First-principles data

crystal; case; functional; remark; stable defect charge at EF − EV = 0, with EV that of Si [e]; q at EF = E_CBM of Si [e]
SiO2 on Si(110) (model 2); Si dangling bond (backed by three Si, a centre of the Pb family) near the interface, 2.2 Å into the Si from interface 2; HISS; "one site in one model; shallow levels aren't counted"; 1; -1